Computed values

crystal, space group, system, method, remark, result
Al2 Au2 La1 Zn1, "P3̄m1, trigonal", -, r2SCAN+D3(BJ), -, "N(E) within ~0.2 eV of E_F 0.474 states/eV per atom; free-carrier plasma energy averaged over all directions 5.148 eV; intraband plasma energy for polarisation parallel to the basal plane 5.737 eV; intraband plasma frequency ω_p (E ∥ c) 3.700 eV; product of resistivity and electron mean free path, averaged over directions 12.56 10⁻¹⁶ Ω m²; in-plane ρ_0 × λ (⊥ c) 10.68 10⁻¹⁶ Ω m²"
Au2 Cu1 In1 Sn2, "R3m, rhombohedral", on the lattice of AgInAu2Sn2, HSEsol, -, N(E) within ~0.2 eV of E_F 0.282 states/eV per atom
fluorite-type PtAl2, Fm-3m, +2.25% shear strain between [001] and [110], mBEEF, -, N(E) within ~0.2 eV of E_F 0.377 states/eV per atom; mean Fermi velocity ⟨v_F⟩ 10.28 10⁵ m/s; strain energy per atom 1.570 meV/atom; σ_shear 1.276 GPa
Ca2 Ga3 Zn1, "Cm, monoclinic", -, LDA, -, N(E) within ~0.2 eV of E_F 0.323 states/eV per atom
Ge1 Ir1 Si1 Ti1, "Cmmm, orthorhombic", -, PBEsol, -, N(E) within ~0.2 eV of E_F 0.695 states/eV per atom
Cu4 Mg2 Pt1 Rh1, "I4/mmm, tetragonal", -, LDA, -, N(E) within ~0.2 eV of E_F 0.293 states/eV per atom
Ga1 Os1 Sr2, "R3m, rhombohedral", -, r2SCAN+SOC, -, N(E) within ~0.2 eV of E_F 0.717 states/eV per atom
Al1 Au2 In1, "P4/mmm, tetragonal", -, rMS-RPBEl, -, N(E) within ~0.2 eV of E_F 0.368 states/eV per atom; mean Fermi velocity ⟨v_F⟩ 10.38 10⁵ m/s
Cu6 Ni1 Rh1, "P4/mmm, tetragonal", -, WC, -, N(E) within ~0.2 eV of E_F 0.740 states/eV per atom
LaSi2, P63mc, -, PBEsol, -, "N(E) within ~0.2 eV of E_F 0.555 states/eV per atom; free-carrier plasma energy averaged over all directions 4.390 eV; intraband plasma energy for polarisation parallel to the basal plane 4.736 eV; intraband plasma frequency ω_p (E ∥ c) 3.598 eV; product of resistivity and electron mean free path, averaged over directions 14.64 10⁻¹⁶ Ω m²; in-plane ρ_0 × λ (⊥ c) 12.68 10⁻¹⁶ Ω m²"
Te1 Ti3, "Pm3̄m, cubic", -, optB88-vdW, -, N(E) within ~0.2 eV of E_F 1.433 states/eV per atom
Hf2 Li1 Ti1, "P4/mmm, tetragonal", -, r²SCAN, -, N(E) within ~0.2 eV of E_F 0.905 states/eV per atom; mean Fermi velocity ⟨v_F⟩ 2.665 10⁵ m/s
Y3HfO, Pm-3m, -, PBEsol, -, N(E) within ~0.2 eV of E_F 1.144 states/eV per atom; Hill shear modulus 41.20 GPa; Young's modulus (Voigt–Reuss–Hill average) 106.1 GPa; C11 114.5 GPa; C12 67.35 GPa; C44 59.90 GPa
Pt4AgTiCu4, Pmmm, -, HSE06, -, N(E) within ~0.2 eV of E_F 0.308 states/eV per atom
Al1 Zr1, "P4/nmm, tetragonal", -, LAK, -, N(E) within ~0.2 eV of E_F 0.837 states/eV per atom; mean Fermi velocity ⟨v_F⟩ 4.077 10⁵ m/s
Cd3 Ir2, "P3̄m1, trigonal", on the lattice of Ir2In3, LAK, -, N(E) within ~0.2 eV of E_F 0.670 states/eV per atom
La2CoSn, R3m, +0.8% biaxial strain in the (11-20) plane, LDA, -, N(E) within ~0.2 eV of E_F 0.927 states/eV per atom; mean Fermi velocity ⟨v_F⟩ 2.418 10⁵ m/s; strain energy per atom 0.588 meV/atom; half-trace of the in-plane stress tensor (compression negative) 0.417 GPa
Se3 Ta1 Te1 W1, "P3m1, trigonal", -, rev-vdW-DF2, -, N(E) within ~0.2 eV of E_F 0.564 states/eV per atom
Cu1 Nb3, "Cmmm, orthorhombic", -, mBEEF, -, N(E) within ~0.2 eV of E_F 0.787 states/eV per atom; mean Fermi velocity ⟨v_F⟩ 4.328 10⁵ m/s
PdTe2, P-3m1, -1% uniaxial strain along [11-20], rev-vdW-DF2, -, N(E) within ~0.2 eV of E_F 0.514 states/eV per atom; mean Fermi velocity ⟨v_F⟩ 6.291 10⁵ m/s; strain energy per atom 0.601 meV/atom; applied uniaxial stress (σ > 0 for tension) -0.746 GPa
Ga1 Ir2 Zn1, "Fm3̄m, cubic", -, AM05, -, N(E) within ~0.2 eV of E_F 0.234 states/eV per atom; mean Fermi velocity ⟨v_F⟩ 9.967 10⁵ m/s
C2 Nb1 W1, "Pmm2, orthorhombic", -, r²SCAN, -, N(E) within ~0.2 eV of E_F 0.605 states/eV per atom; mean Fermi velocity ⟨v_F⟩ 3.710 10⁵ m/s
Pt1 Rh1 Sc1 Sn1, "I4̄m2, tetragonal", -, rev-vdW-DF2, -, N(E) within ~0.2 eV of E_F 0.377 states/eV per atom; mean Fermi velocity ⟨v_F⟩ 2.987 10⁵ m/s
Cu1 Ni4 Ti1, "F4̄3m, cubic", -, TM, doubtful, N(E) within ~0.2 eV of E_F 0.608 states/eV per atom
Au1 Sn2, "R3̄m, rhombohedral", +2.25% shear strain between [11-20] and [0001], r²SCAN, -, N(E) within ~0.2 eV of E_F 0.473 states/eV per atom; mean Fermi velocity ⟨v_F⟩ 9.864 10⁵ m/s; strain energy per atom 0.235 meV/atom; σ_shear 0.123 GPa
Mo2 P4 Ta1 Ti1, "Pmm2, orthorhombic", -, LDA, -, N(E) within ~0.2 eV of E_F 0.337 states/eV per atom
Ru2GaP, P4/mmm, on the lattice of Ru2AlP, vdW-DF2, -, N(E) within ~0.2 eV of E_F 0.252 states/eV per atom; mean Fermi velocity ⟨v_F⟩ 6.946 10⁵ m/s
Ni3 W1, "I4/mmm, tetragonal", -, HSE06, -, N(E) within ~0.2 eV of E_F 0.501 states/eV per atom; mean Fermi velocity ⟨v_F⟩ 4.246 10⁵ m/s; Hill shear modulus 105.3 GPa; Young's modulus (Voigt–Reuss–Hill average) 280.2 GPa; C11 360.1 GPa; C12 263.3 GPa
Au1 B1 Nb1, "P6̄2m, hexagonal", -, r²SCAN, -, N(E) within ~0.2 eV of E_F 0.715 states/eV per atom
Cd1 Cu2 Pb1 Se2 Te2, "Fmm2, orthorhombic", at 2 GPa, HSE06, -, N(E) within ~0.2 eV of E_F 0.045 states/eV per atom
C4 Ge1 Pb2 Si3, "I4̄m2, tetragonal", on the lattice of Sn2Si3C4Ge, PBEsol, -, N(E) within ~0.2 eV of E_F 0.152 states/eV per atom
Ni1 P1 Te1, "P3m1, trigonal", -, BEEF-vdW, -, N(E) within ~0.2 eV of E_F 0.440 states/eV per atom; mean Fermi velocity ⟨v_F⟩ 6.634 10⁵ m/s